crystal & symmetry & case & method & E$_f$ [eV/atom] & experiment \\
\hline
Mn$_3$Fe$_2$Si$_3$ & P6$_3$/mcm & - & PBE & -0.35 & - \\
TiSnO$_3$ & R-3 & - & HSE06 & -2.42 & - \\
ThV$_2$F$_8$ & P422 & - & r²SCAN+U & -3.38 & - \\
CaCo$_2$ & P6$_3$/mmc & - & PBE & 0.12 & - \\
CrSi$_2$O$_5$(OH) & C2 & - & r²SCAN+U & -2.63 & - \\
LiTi$_2$F$_6$ & F222 & - & r²SCAN+U & -3.36 & - \\
K2AlF5 & P4/mmm & - & HSE06 & -3.38 & - \\
LiBaInSb$_2$ & P3m1 & no spin & r2SCAN & -0.81 & - \\
ScNiB$_2$ & Pnma & - & r2SCAN & -0.64 & - \\
RuIn$_3$ & P4$_2$/mnm & - & r2SCAN & -0.24 & - \\
FeCrO$_3$ & R3c & - & r2SCAN & -2.05 & - \\
Ti7N3 & R-3m & - & r2SCAN & -1.26 & - \\
tetragonal CoSe & P4/nmm & - & r2SCAN & -0.22 & CoSe (P63/mmc): formation enthalpy -14.6 kcal/mol, or -0.317 eV/atom (298 K) \\
LiBe4AlN4 & P2/c & - & r2SCAN & -1.19 & - \\
SrLaSi$_4$ & I-4m2 & - & r2SCAN & -0.57 & - \\
Pb$_2$TiTcO$_6$ & Pnc2 & - & r2SCAN & -2.02 & - \\
Cs$_9$Ni$_8$O$_{17}$ & Imm2 & - & r²SCAN+U & -1.20 & - \\
cerium oxyfluoride & P4/nmm & - & r2SCAN & -4.08 & - \\
ZrNbCo$_2$Sn$_2$ & P-4m2 & - & PBEsol & -0.42 & - \\
Tl$_2$MnO$_3$ & P1 & - & r²SCAN+U & -1.26 & - \\
tetragonal PdO & P42/mmc & no spin & r2SCAN & -0.59 & PdO (P42/mmc): formation enthalpy -118.6 kJ/mol (298 K, static methods) \\
double perovskite barium lutetium tantalate & - & - & r2SCAN & -3.49 & - \\
rubidium tetrabromopalladate & C2/m & - & r2SCAN & -1.33 & - \\
KNpO2(PO4) & P4/nmm & - & PBE & -2.55 & - \\